{"compound": "NdP5O14", "space_group": "P21/c", "method": "r2SCAN meta-GGA", "electron effective mass at 14° from the c axis [m0]": 0.55, "electron effective mass at 14° from the normal to the bc plane [m0]": 0.59, "conduction-band effective mass along b [m0]": 0.61}
{"compound": "strontium bismuth oxide SrBiO3", "space_group": "C2/c", "method": "r2SCAN meta-GGA", "elastic stiffness constant C44 [GPa]": 49.9, "elastic stiffness constant C55 [GPa]": 64.1, "elastic stiffness constant C66 [GPa]": 50.6, "elastic stiffness constant C15 [GPa]": 1.7, "elastic stiffness constant C25 [GPa]": 13.4, "elastic stiffness constant C35 [GPa]": 0.2}
{"compound": "neptunium zirconium nitride NpZr3N6", "space_group": "R-3", "method": "r2SCAN meta-GGA", "B0 [GPa]": 211}
{"compound": "Ca4AgAu3", "space_group": "I4/mmm", "method": "r2SCAN meta-GGA", "intensity reflection coefficient at 450 nm [%]": 52, "intensity reflection coefficient at 550 nm [%]": 51, "intensity reflection coefficient at 633 nm [%]": 49, "intensity reflection coefficient at 650 nm [%]": 51}
{"compound": "sodium cadmium tin sulfide Na2CdSnS4", "space_group": "I-4", "method": "r²SCAN + SOC", "valence-band spin splitting [meV]": 0.00, "CB spin splitting [meV]": 0.00}
{"compound": "AgCo(SO4)2", "space_group": "P-1", "method": "r²SCAN+U", "me* at 13° from b [m0]": 24}
{"compound": "rubidium potassium fluoride Rb2KF6", "space_group": "Pm", "method": "HSE06 hybrid DFT", "calculated energy band gap [eV]": 3.93}
{"compound": "barium strontium fluoride BaSrF2", "space_group": "R-3m", "method": "r2SCAN meta-GGA", "average Bader volume per Ba atom [Å³]": 30.3, "average Bader volume per Sr atom [Å³]": 38.6, "average Bader volume per F atom [Å³]": 17.2}